amorphous indium-gallium oxide (1:2 In:Ga), O atom (bonded to 3 Ga; 3.75 Å from the defect) at interstitial H (charge -1; as H on metal; nearest metals Ga at 1.8 Å, In at 2.0 Å, In at 2.7 Å, Ga at 3.2 Å and In at 3.4 Å) by DFT (r2SCAN) (remark: not checked against measurements; a learned potential made the glass; usually not the lowest form at this charge; without the cell's charged background, about 0.2 eV higher per unit of positive charge; with the core hole its sign may differ) => initial-state O 1s binding-energy shift (relative to its element's mean in the defect-free film) 0.44 eV, initial-state O 1s binding-energy shift (relative to the same atom without the defect) -0.38 eV
a-In–Ga–Zn–O with cation ratio In:Ga:Zn = 2:3:1, O atom (bonded to 1 In and 2 Ga; 3.28 Å from the defect) at an O vacancy with one H 2.1 Å away (charge -1; as H on metal; the missing O was bonded to 1 In and 2 Ga; the metals nearest to the vacant site are Ga at 1.6 Å, Ga at 1.6 Å, In at 2.3 Å, Ga at 3.5 Å and Ga at 3.8 Å) by DFT (r2SCAN) (remark: not checked against measurements; a learned potential made the glass; metals trap two of the electrons, and in HSE06 such forms are almost never as stable as charge +1; without the cell's charged background, about 0.2 eV higher per unit of positive charge; with the core hole its sign may differ) => initial-state O 1s binding-energy shift (relative to its element's mean in the defect-free film) 0.45 eV, initial-state O 1s binding-energy shift (relative to the same atom without the defect) -0.07 eV
amorphous InGaZnO4 (cooled at 3 K/ps), O atom (bonded to 3 In; 2.22 Å from the defect) at interstitial H (charge -1; as a hydroxyl; nearest metals Zn at 2.5 Å, In at 2.6 Å, In at 2.7 Å, In at 2.7 Å and In at 2.7 Å) by DFT (r2SCAN) (remark: not checked against measurements; a learned potential made the glass; metals trap two of the electrons, and in HSE06 such forms are almost never as stable as charge +1; includes a lasting rearrangement of the glass; without the cell's charged background, about 0.2 eV higher per unit of positive charge; with the core hole its sign may differ) => initial-state O 1s binding-energy shift (relative to its element's mean in the defect-free film) -0.53 eV, initial-state O 1s binding-energy shift (relative to the same atom without the defect) -0.02 eV
amorphous gallium-zinc oxide (1:1 Ga:Zn), O atom (bonded to 2 Ga and 2 Zn; 3.65 Å from the defect) at interstitial H (charge -1; as a hydroxyl; nearest metals Zn at 2.4 Å, Ga at 2.5 Å, Ga at 2.6 Å, Zn at 2.7 Å and Ga at 3.0 Å) by DFT (r2SCAN) (remark: not checked against measurements; a learned potential made the glass; metals trap two of the electrons; includes a lasting rearrangement of the glass; without the cell's charged background, about 0.2 eV higher per unit of positive charge; with the core hole its sign may differ) => initial-state O 1s binding-energy shift (relative to its element's mean in the defect-free film) -0.16 eV, initial-state O 1s binding-energy shift (relative to the same atom without the defect) -0.21 eV